An O atom (neighbours Ga at 1.91 Å (which has 4 O), Zn at 1.97 Å (4 O), Zn at 2.05 Å (5 O), In at 2.63 Å (6 O); 1.75 Å from the defect) at an O vacancy (charge +2; the missing O was bonded to 1 In, 1 Ga and 1 Zn; nearest metals Ga at 1.7 Å, Zn at 2.4 Å, In at 2.9 Å, Zn at 3.1 Å and In at 3.6 Å) in non-crystalline InGaZnO4 formed by cooling at 270 kelvin per picosecond was studied in r2SCAN with half a core hole (remark: such values missed their lab check; a learned potential made the glass; the structure isn't a minimum in HSE06), where its shift in the O K-edge absorption threshold with respect to the same atom without the defect equals -0.61 eV and its O K-edge XAS spectral centroid relative to that of the same atom in the absence of the defect equals -0.62 eV.